zinc blende Ge₀.₅Si₀.₅ in #216, Ce_Si defect by DD-RSH-CAM => nearest-neighbour distance d_NN of Ce (neighbour: Ge), charge 0 2.80 Å, off-center displacement of Ce (charge state 0) 1.19 Å